According to r2SCAN+rVV10, the (10-10) surface of HCoO2 in R-3m (6.6 Å film) has a specific surface energy of 2.90 J/m^2.

At the DFT-r2SCAN level, the (001) surface of orthorhombic PtSi in Pnma (8.9 Å film) shows a specific surface energy of 1.60 J/m^2.

According to DFT-PBEsol, a trigonal Ni₂IrSb₆(101̄0) slab in P3̄1m, trigonal (11.5 Å thick film) has a specific surface energy of 1.05 J/m^2.

At the PET-MAD-S 1.6 (machine-learned potential) level, an orthorhombic SnPbS₂(1 0 0) slab in Pmmn, orthorhombic (4.1 Å thick film) shows a specific surface energy of 0.17 J/m^2.

At the HSEsol level, an orthorhombic AlPtCa(1 0 0) slab in Pnma, orthorhombic (7.1 Å thick film) (remark: doubtful: it includes the strain energy of another functional's geometry) shows a specific surface energy of 1.34 J/m^2.

According to HSEsol+SOC, the (100) surface of K4OBr2 in I4/mmm (10.2 Å film) (remark: doubtful: it includes the strain energy of another functional's geometry) has a specific surface energy of 0.19 J/m^2.

According to r2SCAN+rVV10, the (100) surface of Ca2Ni2GaC in Immm (8.0 Å film) has a specific surface energy of 1.59 J/m^2.

According to r2SCAN+D3(BJ)-ATM, the (110) surface of V3Mo in Cmcm (14.6 Å film) has a specific surface energy of 3.27 J/m^2.

According to PET-OMAD-S (machine-learned potential), a rhombohedral Al₄Cu(0001) slab in R3̄m, rhombohedral (11.1 Å thick film) has a specific surface energy of 0.86 J/m^2.

According to DFT-PBEsol, a hexagonal Ag₃Ca₃As₂Sb(101̄0) slab in P6̄2m, hexagonal (18.7 Å thick film) has a specific surface energy of 1.00 J/m^2.

At the r2SCAN+SOC level, the (110) surface of TiTaIr2 in P4/mmm (4.1 Å film) (remark: doubtful: it includes the strain energy of another functional's geometry) shows a specific surface energy of 2.66 J/m^2.

At the PET-OMat-S (machine-learned potential) level, a rhombohedral PtCoGe₄(112̄0) slab in R3̄m, rhombohedral (8.1 Å thick film) shows a specific surface energy of 0.91 J/m^2.

According to EAM (force field), a cubic AlCuCoTa(1 1 0) slab in F4̄3m, cubic (6.3 Å thick film) has a specific surface energy of 1.53 J/m^2.

At the DFT-PBEsol level, the (100) surface of Ba2Sr2P2O in I4/mmm (7.2 Å film) shows a specific surface energy of 0.87 J/m^2.

According to r2SCAN+SOC, an orthorhombic BiNb₅(1 0 0) slab in Cmmm, orthorhombic (9.2 Å thick film) (remark: doubtful: it includes the strain energy of another functional's geometry) has a specific surface energy of 1.79 J/m^2.

At the SevenNet-0 (machine-learned potential) level, a tetragonal CrW(0 0 1) slab in P4/nmm, tetragonal (12.0 Å thick film) shows a specific surface energy of 3.64 J/m^2.

According to MACE-MPA-0 (machine-learned potential), a monoclinic NbBiBa₂O₆(0 1 0) slab in C2/m, monoclinic (9.0 Å thick film) has a specific surface energy of 0.77 J/m^2.

At the TM level, the (110) surface of Rb2LiAlH6 in Fm-3m (5.6 Å film) (remark: doubtful: it includes the strain energy of another functional's geometry) shows a specific surface energy of 0.45 J/m^2.

According to DFT-PBEsol, an orthorhombic In₂RhMg(0 0 1) slab in Cmcm, orthorhombic (4.2 Å thick film) has a specific surface energy of 1.16 J/m^2.

According to PET-OMat-S (machine-learned potential), an orthorhombic InAu(0 0 1) slab in Cmcm, orthorhombic (10.7 Å thick film) has a specific surface energy of 0.62 J/m^2.

At the PET-OMat-S (machine-learned potential) level, the (11-20) surface of Mg4ZnSe5 in R3m (6.2 Å film) shows a specific surface energy of 0.43 J/m^2.

According to DFT-r2SCAN, a rhombohedral AlZnSrBa(112̄0) slab in R3m, rhombohedral (4.5 Å thick film) has a specific surface energy of 0.57 J/m^2.

According to DFT (LDA), a monoclinic Ti₅O₂(0 0 1) slab in C2/c, monoclinic (5.4 Å thick film) (remark: doubtful: it includes the strain energy of another functional's geometry) has a specific surface energy of 2.22 J/m^2.

According to WC, an orthorhombic CuPd₃Fe(0 0 1) slab in Cmcm, orthorhombic (7.7 Å thick film) (remark: doubtful: it includes the strain energy of another functional's geometry) has a specific surface energy of 1.98 J/m^2.

At the DFT-HSE06 level, a beta-silver gallium oxide(1 0 0) slab (13.6 Å thick film) shows a specific surface energy of 0.87 J/m^2.

At the PET-MAD-S 1.6 (machine-learned potential) level, a rhombohedral Sn₃P₄(112̄0) slab in R3̄m, rhombohedral (8.2 Å thick film) shows a specific surface energy of 0.49 J/m^2.

At the DFT-HSE06 level, a monoclinic LuHOSe(1 0 0) slab in P2₁/m, monoclinic (5.1 Å thick film) shows a specific surface energy of 0.45 J/m^2.

At the DFT-HSE06 level, the (110) surface of MgScZnIn in F-43m (12.0 Å film) (remark: doubtful: it includes the strain energy of another functional's geometry) shows a specific surface energy of 0.89 J/m^2.

At the r2SCAN+D3(BJ)-ATM+SOC level, a cubic RhCa₂(1 1 1) slab in Fm3̄m, cubic (3.9 Å thick film) shows a specific surface energy of 0.67 J/m^2.

At the DFT-r2SCAN level, a tetragonal InPd₂Th₂(1 0 0) slab in P4/mbm, tetragonal (15.6 Å thick film) shows a specific surface energy of 1.56 J/m^2.

According to DFT-PBEsol, a (0001) slab of hexagonal NbGe₂ (niobium digermanide) in P6₄22, hexagonal (9.0 Å thick film) has a specific surface energy of 2.02 J/m^2.

According to DFT-r2SCAN, a rhombohedral Ag₃Pt₂(101̄1) slab in R3̄m, rhombohedral (9.6 Å thick film) has a specific surface energy of 1.43 J/m^2.